DFT results

formula, symmetry, system, theory, result
platinum disulfide, #186, -, LDA, wavenumber of the lowest-lying optical phonon at the Brillouin zone centre (negative if imaginary) 31.94 cm-1
PbSSeSn, #160, -, PBEsol, wavenumber of the lowest-lying optical phonon at the Brillouin zone centre (negative if imaginary) 45.19 cm-1
palladium tetrafluoride, #43, +0.8% biaxial strain in the (001) plane, PBEsol, wavenumber of the lowest-lying optical phonon at the Brillouin zone centre (negative if imaginary) 36.25 cm-1
strontium hexafluoroplumbate, #148, +4.5% shear strain between [1-100] and [11-20], PBEsol, wavenumber of the lowest-lying optical phonon at the Brillouin zone centre (negative if imaginary) 25.50 cm-1; ⟨ε_∞⟩ 2.061; long-wavelength index of refraction (isotropic average) 1.436
Mg4Se2Te3Zn, #119, -, PBEsol, wavenumber of the lowest-lying optical phonon at the Brillouin zone centre (negative if imaginary) 36.63 cm-1
titanium aluminum silicide Ti2AlSi, #123, -, r²SCAN, wavenumber of the lowest-lying optical phonon at the Brillouin zone centre (negative if imaginary) 263.1 cm-1
Cd3Hg2S4Se, #160, +2% biaxial strain in the (0001) plane, PET-OMat-S (machine-learned potential), wavenumber of the lowest-lying optical phonon at the Brillouin zone centre (negative if imaginary) 22.92 cm-1
zirconium gold carbide Zr2AuC, #194, -, PET-OMAD-S (machine-learned potential), wavenumber of the lowest-lying optical phonon at the Brillouin zone centre (negative if imaginary) 43.55 cm-1